When CaPt2Sb2 (P4/nmm, no. 129) is calculated with r2SCAN, the E_form is -0.77 eV atom⁻¹.

When ZrTiCo4 (F-43m, no. 216) is calculated with mBEEF (remark: doubtful: it includes the strain energy of another functional's geometry), the E_form is -0.23 eV atom⁻¹.

We ran WC on CsRbHfF4Br2 (Cm, no. 8) (superlattice, 1/1 stacking) (remark: doubtful: it includes the strain energy of another functional's geometry) and found that its E_form is -3.04 eV atom⁻¹.

We ran r²SCAN-L on Ni2B (I4/mcm, no. 140) (remark: doubtful: it includes the strain energy of another functional's geometry) and found that its E_form is -0.26 eV atom⁻¹. Measurements on it find a formation enthalpy of -63.8 kJ/mol, or -0.22 eV/atom (tetragonal, 298 K).

We ran SOGGA on Fe2RbSe2 (I4/mmm, no. 139) (remark: doubtful: it includes the strain energy of another functional's geometry) and found that its E_form is -0.46 eV atom⁻¹.

When Nb5RuSiGe (Pmm2, no. 25) (superlattice, 1/1 stacking) is calculated with r2SCAN, the E_form is -0.46 eV atom⁻¹.

We ran rSCAN on In4P2AsSb (I-4, no. 82) and found that its E_form is -0.33 eV atom⁻¹.

We ran HSE06 on rhombohedral BiAlO3 and found that its E_form is -2.13 eV atom⁻¹.

We ran PBEsol on MnAsTe2 (R-3m, no. 166) (superlattice, 4/4 stacking) and found that its E_form is 0.07 eV atom⁻¹.

We ran OFR2 on Ca2LiCdGa6 (P-4m2) (1 + 1 superlattice) (remark: doubtful: it includes the strain energy of another functional's geometry) and found that its E_form is -0.40 eV atom⁻¹.

When TaWRu4In2 (R-3m, no. 166) (superlattice, 1/1 stacking) is calculated with r2SCAN, the E_form is -0.16 eV atom⁻¹.

We ran r2SCAN on CsKRuI6 (F-43m, no. 216) (superlattice, 1/1 stacking) (remark: doubtful: it includes the strain energy of another functional's geometry) and found that its E_form is -0.99 eV atom⁻¹.